Simulation summary

r2SCAN+rVV10 gives a hexagonal Ti5Si3(10-10)/fcc Cu(110) junction, lattice match 3 a work of interfacial separation of 3.89 J/m2, a shortest film–substrate distance of 2.29 Å and a contact potential difference Φ(Ti5Si3) − Φ(Cu) of -0.504 eV.

r2SCAN+rVV10 gives P-6m2 WN(10-10) on R-3m NaInSe2(10-14) (remark: this method failed a lab check: work of separation) a work of interfacial separation of 0.470 J/m2.

r2SCAN+rVV10 with HSE06 band edges predicts that tetragonal ZrO2(001)/loellingite FeAs2(010), lattice match 2 has a valence-band offset (ZrO2 minus FeAs2) of -3.61 eV and a conduction-band offset (ZrO2 minus FeAs2) of 0.760 eV.

r2SCAN with hybrid band edges gives amorphous Sc0.5Sn0.5O1.07N0.46 on 4H-SiC (remark: a learned potential made the glass) a valence-band offset (4H-SiC minus Sc0.5Sn0.5O1.07N0.46) of 1.06 eV.

HSE06 with r2SCAN's spin-orbit shift gives a MgBr2/GaSe van der Waals heterostructure a calculated band gap of GaSe of 2.98 eV and a calculated band gap of MgBr2 of 5.90 eV.

r2SCAN+rVV10 with HSE06 band edges gives P42/mnm GeO2(110) on P-4m2 InGaAs2(100) [zincblende (110)], fit 2 a valence-band offset (GeO2 minus InGaAs2) of -2.88 eV and a conduction-band offset (GeO2 minus InGaAs2) of 0.311 eV.

r2SCAN+rVV10 with HSE06 band edges gives Pt(100)/single-layer WSSe (S side down) (remark: this method failed a lab check: a barrier's change between two contacts, against spectra) an n-SBH of 0.889 eV and a p-SBH of 1.04 eV.

r2SCAN+rVV10 predicts that a cubic CeO2(111)/cubic Cs2TeCl6(111) junction has a work of interfacial separation of 0.371 J/m2, a shortest film–substrate distance of 3.34 Å and an interface dipole (ID) of 0.716 eV.